{"compound": "PtSi2SnSr", "space_group": "I4mm, No. 107", "method": "DFT-r2SCAN", "field gradient's asymmetry (Si)": 0.08}
{"compound": "AlCa2FeO3P", "space_group": "P4/nmm, No. 129", "method": "DFT-r2SCAN", "field gradient's asymmetry (P)": 0.53}